Simulation summary

Formula & Space group & System & Method & Work function [eV] \\
\hline
TiNb2Ga4 & I4/mmm & (101) surface, 12.6 Å film & r2SCAN & 4.51 \\
Ba$_4$ZnO & No. 63 & (001) face, 10.7 Å film & MS-PBEl & 2.15 \\